First-principles data

We ran GGA-PBEsol on the neutral O interstitial in Ta₂VW₃ (space group P4/mmm, tetragonal) (pure-element reservoirs, 24-atom supercell) (remark: doubtful) and found that its formation energy is -0.5 eV.

When a neutral Sc-on-Pt antisite defect (site 2 of 2) in Pt₂ScZn (space group I4̄m2, tetragonal) (pure-element reservoirs, 36-atom supercell) is calculated with r²SCAN, the formation energy is 0.7 eV.

We ran HSE on a neutral Ti vacancy (next to 4 Cu and 8 Ti) in CuTi₃ (space group P4/mmm, tetragonal) (32-atom supercell, Cu-rich conditions) (remark: doubtful: it includes the strain energy of another functional's geometry) and found that its formation energy is 2.4 eV.

We ran r2SCAN+rVV10 on neutral interstitial Br in AuBr₇Cs₂ (space group I4/mmm, tetragonal) (pure-element reservoirs, 30-atom supercell) (remark: doubtful: the cell, or its vacuum, may be too small for this result) and found that its formation energy is 1.1 eV.

When a neutral Ge interstitial in BaGaGeH (space group P3m1) (36-atom cell, from the pure elements) is calculated with r²SCAN, the formation energy is 4.0 eV.

We ran LDA on a neutral Si vacancy (site 3 of 7) in Sn5Si7 (space group Pmm2) (24-atom cell, Sn-rich) and found that its formation energy is 2.6 eV.

When a neutral Hf vacancy (site 1 of 4) in Hf₄SSe₉Zr (space group P3m1, trigonal) (pure-element reservoirs, 45-atom supercell) is calculated with LDA (remark: doubtful: it includes the strain energy of another functional's geometry), the formation energy is 7.4 eV.

When a neutral N vacancy (next to 1 Nb and 5 Zr) in CN₅NbZr₅ (space group P4/mmm, tetragonal) (pure-element reservoirs, 48-atom supercell) is calculated with r²SCAN, the formation energy is 3.4 eV.